Computed values

[MACE-MPA-0+D3(BJ) (machine-learned potential)] GeSi6C7 (I-4m2), -2% biaxial strain in the (100) plane: energy relative to the unstrained cell = 14.10 meV/atom, mean in-plane stress, positive in tension = -10.99 GPa
[PBE+D3(BJ)] zinc-blende AlAs (F-43m), +1.5% uniaxial deformation along [001]: energy relative to the unstrained cell = 1.155 meV/atom, uniaxial stress, positive in tension = 1.120 GPa
[DFT (PBEsol)] HfMoO5 (Pm), -1.5% biaxial strain in the (001) plane: hole mass (harmonic mean over directions) = 1.875 m_e, energy relative to the unstrained cell = 5.485 meV/atom, mean in-plane stress, positive in tension = -4.038 GPa
[DFT (PBEsol)] Sn2SiC3 (Cm): volume = 16.7 Å³/atom